PW6B95-D3(BJ)//ωB97X-D3(BJ) predicts that the reactant complex of the gas-phase abstraction ScBr3 + SiCl3 → ScBr2 + SiBrCl3 (doublet) (remark: not checked against measurements) has a relative enthalpy at 298 K (vs. separated reactants) of -73.3 kJ mol⁻¹.
r²SCAN predicts that nitrogen displaced off-center from the silicon lattice site in Ru2Si [Pnma] has a relaxation volume V_rel calculated with a supercell of 192 lattice sites of -0.3 Å3, a shortest defect–Ru distance of 1.98 Å and an off-center displacement of the N defect atom of 1.28 Å.
r2SCAN on r2SCAN+rVV10 geometries gives the reaction Ge-Se + CH3OH → Ge-OCH3 + H-Se of one molecule with one Ge-Se bond in glassy GeSe (for a representative 2.4 Å Ge–Se bond, attacked Ge coordinated by 2 Se and 2 Ge, leaving Se by 2 Ge, Ge–Se–Ge angle 96°) (remark: barely checked against measurements; a learned potential made the glass; probably about 0.2 eV too low, to judge by coupled cluster on molecules) a transition-state energy relative to the gas-phase molecule and pristine glass of 2.76 eV and a reaction barrier measured from the molecule's most stable state beside the bond of 3.10 eV.
r2SCAN-D4//ωB97X-D3(BJ) gives the gas-phase ion-pair formation e⁻ + NbCl4(OSiMe3) → NbCl4⁻ + OSiMe3⁺ (rearranged) + e⁻ (remark: not checked against measurements) a thermodynamic threshold energy at 0 K of 7.79 eV.
r2SCAN with HSE06 band edges gives Ni at the Ga position (NiGa) in luzonite-type Ga0.75Al0.25As (alloy with ordered site occupancies) (remark: unreliable, as a larger cell changes the relaxation energy greatly; this method missed its lab check on levels) a structural relaxation energy after a defect of charge 0 captures an electron of 0.16 eV and a mean phonon energy Eph for capture of an electron by the 0 charge state of 24 meV.
r2SCAN with HSE06 band edges + a polaron self-interaction correction gives Ca on Al's site in Al7BN8 [Cm] (an ordered alloy, on the 4b site with 4 N neighbours at a mean 1.90 Å, in the growth that favours it most, with chemical potentials relative to the elements of -1.53 eV for Ca and -2.23 eV for Al) (remark: a lower state may be missing; the host itself is unstable; the chemical potentials are unsure; not converged with the cell's size; not checked against measurements) an E_f(q = 0, EF = E_VBM) of 3.38 eV.
HSE06 on r2SCAN geometries gives an O atom (neighbours In at 2.03 Å (which has 5 O), In at 2.07 Å (5 O), In at 2.10 Å (6 O); 2.58 Å from the defect) at an O vacancy with one H 4.6 Å away (charge +1; as H on metal; the missing O was bonded to 1 In and 3 Zn; the metals nearest to the vacant site are Zn at 1.9 Å, Zn at 2.3 Å, In at 2.6 Å, Zn at 2.9 Å and Ga at 3.2 Å) in melt-quenched amorphous InGaZnO4 (quench rate 270 K/ps) (remark: such values missed their lab check; a learned potential made the glass; includes a lasting rearrangement of the glass) a nuclear quadrupole coupling constant C_Q of ¹⁷O of 5.35 MHz and a quadrupolar asymmetry of 0.31.
transition-state theory on r2SCAN+rVV10 gives the reaction O-H* + V(NMe2)4 → O-V(NMe2)3* + HNMe2 (first ligand exchange) on hydroxylated monoclinic HfO2(-111), with 2.3 terminal OH and 2.3 bridging OH per nm² (1.31 nm² cell) (remark: this method missed its lab check on barriers; a lower path may exist) a lg(k/s⁻¹), adsorbed state → TS, at 100 °C of 9.6, a lg(k/s⁻¹), adsorbed state → TS, at 200 °C of 10.3, a lg(k/s⁻¹), adsorbed state → TS, at 300 °C of 10.7 and a lg(k/s⁻¹), adsorbed state → TS, at 400 °C of 11.0.